Within r²SCAN, an O vacancy with added H near the interface of amorphous HfO2 on amorphous Al2O3 (5.0 Å into the amorphous Al2O3 from interface 1) (remark: one site in one model; one charge is only metastable; the glass itself may hold the carrier; the passivant doesn't stay bonded at the defect; the same calculation in HSE06 missed its lab check) is found to have a transition level above valence band of amorphous HfO2 (+2/+1) of -0.31 eV.
Within HSE, Ge on Hf's site near the interface of amorphous HfO2 on amorphous SiO2 (0.1 Å into the amorphous HfO2 from interface 2, at a site bonded to 7 O) (remark: one site in one model; the glass itself may hold the carrier; includes a wider rearrangement of the stack; involves a charge at which the stack's own anions bond to each other; this method missed its lab check) is found to have a transition level above valence band of amorphous HfO2 (+2/0) of 0.93 eV, a transition level below conduction band of amorphous HfO2 (+2/0) of 4.62 eV, a transition level above valence band of amorphous SiO2 (+2/0) of 1.40 eV and a transition level below conduction band of amorphous SiO2 (+2/0) of 6.08 eV.